Calculated properties

Cd2MgWO6 in No. 14, on the lattice of Ca2MgWO6 by r2SCAN → average nearest-neighbor distance 2.018 Å, average distance from the Cd site to its 8 nearest neighbors 2.494 Å
Mo4S3SeTe4 in No. 156, +3% biaxial strain in the (0001) plane, other dimensions held by rev-vdW-DF2 → average nearest-neighbor distance 2.611 Å, minimum first-shell coordination distance d_min of Mo 2.479 Å, d_max from Mo to its first coordination shell 2.721 Å
C2H7N3O2 in P-1, +2.4% biaxial strain in the (010) plane, other dimensions held by HSE06+D3 → average nearest-neighbor distance 1.126 Å, minimum first-shell coordination distance d_min of C 1.089 Å, d_max from C to its first coordination shell 1.096 Å
ZrTi2PtSi4 in No. 6, +1.6% biaxial strain in the (001) plane, other dimensions held by r2SCAN → average nearest-neighbor distance 2.493 Å, minimum first-shell coordination distance d_min of Ti 2.560 Å, d_max from Ti to its first coordination shell 2.827 Å
CdC2N2S2 in C2/c, on the lattice of CaC2N2S2 by r2SCAN → average nearest-neighbor distance 1.492 Å, average distance from the Cd site to its 4 nearest neighbors 2.498 Å
Ag5Co2S4Br in No. 107, on the lattice of Na5Co2S4Br by PBEsol → average nearest-neighbor distance 2.489 Å, mean first-shell distance ⟨R⟩ for the Ag site 3.081 Å
C10H10Br2CdN6O2 in No. 2, on the lattice of C10H10Cl2CdN6O2 by rVV10 → average nearest-neighbor distance 1.288 Å, average distance from the Br site to its 6 nearest neighbors 2.757 Å
CeCoSb2 in No. 129, spins up-up-down-down by PBEsol → average nearest-neighbor distance 2.803 Å
CAl4Br6O in No. 160, on the lattice of CAl4Cl6O by rVV10 → average nearest-neighbor distance 2.084 Å, mean first-shell distance ⟨R⟩ for the Br site 2.313 Å
Rb2MnBr4 in No. 139, on the lattice of Rb2MnCl4 by PBEsol → average nearest-neighbor distance 2.710 Å, mean first-shell distance ⟨R⟩ for the Br site 2.535 Å
SrPdAl in No. 189, on the lattice of SrPdIn by PBEsol → average nearest-neighbor distance 2.951 Å, average distance from the Al site to its 12 nearest neighbors 3.201 Å
CaTiO3 in No. 87, on the lattice of PbTiO3 by r2SCAN → average nearest-neighbor distance 1.920 Å, average distance from the Ca site to its 5 nearest neighbors 2.357 Å